First-principles data

Crystal & Space group & Case & Functional & Remark & Total spin moment per cell [μB] & Largest atomic spin magnetic moment [μB] \\
\hline
TaLiO$_{3}$ & Cmcm & neutral antisite Ta on the Li sublattice (TaLi), 30-atom cell & r2SCAN+rVV10 & - & 2 & 0.570 \\
Al$_{5}$GaN$_{6}$ & R3 & neutral H interstitial (H$_{\mathrm{i}}$), 48-atom cell & PBE & - & 1 & 0.263 \\
In$_{2}$SeS & P-6m2 & substitutional Sb on the Se site (SbSe), 12.5% Sb & PBEsol+D3(BJ) & doubtful & 0.367 & 0.085 \\
Ti$_{2}$NiMnO$_{6}$ & R3 & neutral vacancy on the Ti sublattice (VTi) (3-fold site), 40-atom cell & LDA & - & 8 & 3.978 \\
Ca$_{2}$AsH & P4/mmm & neutral vacancy on the H sublattice (VH), 32-atom cell & PBE & - & 1 & 0.028 \\
Ti3SnO8 & Immm & N substituting for O (site 1 of 3), 12.5% N & PBEsol & - & 1 & 0.588 \\
scheelite-type CaMoO4 & I41/a & N substituting for O, 12.5% N & PBEsol & - & 1 & 0.622 \\
Cs2ClBr & P4/mmm & neutral Br vacancy, 32-atom cell & LDA & doubtful & 0.000 & 0.000 \\
ZrHf$_{3}$O$_{8}$ & Pmm2 & substitutional Ta on the Hf site (TaHf) (site 2 of 2), 1 in 6 & PBE & - & 0.978 & 0.652 \\
alpha-FeF$_{3}$ & - & substitutional Cl on the F site (ClF), 1 in 24 & PBEsol & not the ground state; doubtful: the moment doesn't fit the electron count, so bands are partly filled on this k-mesh & 39.82 & 4.210 \\
kalsilite AlKSiO$_{4}$ & P31c & substitutional Ba on the K site (BaK), 25% Ba & r²SCAN & - & 0.920 & 0.061 \\
dolomite-type CdMgC$_{2}$O$_{6}$ & R-3 & substitutional Al on the C site (AlC), 1 in 8 & PBE & - & 0.999 & 0.203 \\